First-principles data

r2SCAN predicts that the dilute limit of Sn doping in HfTi$_{5}$N$_{5}$ (C2/m) has a solution energy of Sn relative to its pure element of 4.59 eV, a dissolution energy of tin at saturation of 5.04 eV and a change in supercell volume due to one Sn atom of 6.5 Å³. HSE06 predicts that Bi$_{2}$SeS$_{2}$ (Pnma) has a ΔE$_{f}$ of -0.36 eV/atom. RPBE gives a (131)-oriented TmZrNi$_{8}$As$_{4}$ surface (Cmmm) a RPBE ΔE$_{ads}$(*H) of -0.48 eV, a RPBE ΔE$_{ads}$(*N) of -0.16 eV and a difference in energy of adsorption (H minus N) at the GGA-RPBE level of -0.31 eV. r2SCAN predicts that NaTaWO$_{6}$ (Imma) has a volume of 15.4 Å3/atom. HSE06 gives SrTiSi$_{2}$O$_{7}$ (Cmcm) a computed minimum direct energy gap of 5.89 eV, a computed band-gap energy (incl. SOC) of 5.81 eV, a ρ of 3.65 g/cc and a signed distance to the hull of all other phases (positive above) of 15 meV/atom. r2SCAN predicts that a (10-11)-oriented Ti$_{2}$GaC MAX phase surface (P6$_{3}$/mmc) has a surface energy of 2.22 J/m^2. r2SCAN predicts that a (211)-oriented LaGdO$_{2}$ surface (I4$_{1}$/amd) has a WF of 2.78 eV. HSE06 gives BeCdSi$_{2}$P$_{4}$ (I-4) a computed minimum direct energy gap of 2.06 eV, a computed band-gap energy (incl. SOC) of 2.01 eV, a ρ of 3.32 g/cc and a signed distance to the hull of all other phases (positive above) of 51 meV/atom. HSE06 gives Rb2SiAs2 (Ibam) a computed band gap E$_{g}$ of 1.71 eV. r2SCAN gives Ag$_{13}$Zn$_{2}$ (P-1) a computed band gap E$_{g}$ of 0.00 eV. r2SCAN predicts that a (023)-oriented Lu$_{2}$Mo$_{3}$O$_{12}$ surface (C2/c) has a surface energy of 0.63 J/m^2. r2SCAN+rVV10 predicts that a (100)-oriented Hf$_{2}$CoIn surface (C2/m) (no spin) has a surface energy of 1.98 J/m^2. r2SCAN+rVV10 predicts that KLaP$_{2}$S$_{6}$ (P2$_{1}$/c) has a ΔE$_{f}$ of -1.21 eV/atom. HSE06 gives epsilon-Ag$_{2}$V$_{4}$O$_{11}$ an optical dielectric constant of 5.06, a frequency of the lowest-lying optic mode at the zone centre of 49 cm^-1 and a highest Γ-point phonon frequency including LO–TO splitting of 1076 cm^-1. r2SCAN+rVV10 gives ZrSb (P6$_{3}$/mmc) a volume of 25.3 Å3/atom. r2SCAN gives ScMoGe (Pnma) a compression modulus of 142 GPa. HSE06 predicts that Ag$_{3}$NSeO$_{3}$ (R3c) has a computed minimum direct energy gap of 2.01 eV. r2SCAN gives a neutral O vacancy in BiAuO2 (P21/m) (O-rich) a formation enthalpy of 2.42 eV. r2SCAN predicts that Ni2TaAl (Fm-3m) has a shear elastic modulus of 67 GPa and a Young's modulus of 181 GPa. r2SCAN predicts that a (211)-oriented cubic Lu$_{2}$Ge$_{2}$O$_{7}$ surface has a surface energy of 2.22 J/m^2. r2SCAN0 predicts that Sr26InO27 (Fm-3m) (remark: the magnetic order is undecided) has a site magnetic moment (max.) of 0.24 μ_B and a J$_{s}$ of 0.01 T. r2SCAN+rVV10 predicts that Tl$_{2}$AgNbS$_{4}$ (Fddd) has a ρ of 5.77 g/cc, a signed distance to the hull of all other phases (positive above) of 11 meV/atom and a cohesive energy of 4.06 eV/atom. r2SCAN gives a (10-11)-oriented GdNi$_{5}$ surface (P6/mmm) a surface energy of 2.14 J/m^2. a learned potential, on slabs that it relaxed and DFT didn't predicts that BaNdInO4 (P21/c) has an average surface energy of the equilibrium crystal shape from slabs relaxed with a machine-learned potential rather than DFT of 1.18 J/m^2, a relative area of the predominant {hkl} family on the equilibrium crystal shape (ECS), from MLIP-optimized slabs without DFT reoptimization of 21 %, a Wulff shape flatness (MLIP-relaxed slabs, no DFT relaxation) of 1.02, an elongation of the equilibrium crystal shape from slabs relaxed with a machine-learned potential rather than DFT of 1.007 and an equilibrium morphology sphericity (slabs optimised by ML potential, not by DFT) of 0.95.